Simulation summary

Within DFT-PBE, a (010)-oriented film of InSn (about 10 Å thick ({110} on the underlying cubic axes)) (remark: doubtful) is found to have a density of states N(E) averaged over approximately E_F ± 0.2 eV of 0.463 states/eV per atom.